Calculated properties

formula; space group; case; theory; defect formation energy [eV]
CoPtNi3Al3; Pm; neutral vacancy on the Al sublattice (site 2 of 3), 24-atom cell, from the pure elements; DFT (PBEsol); 3.17
SrPdAuGa2; Cmme; neutral antisite Au on the Ga sublattice (4-fold site), 30-atom cell, from the pure elements; DFT (PBEsol); 0.30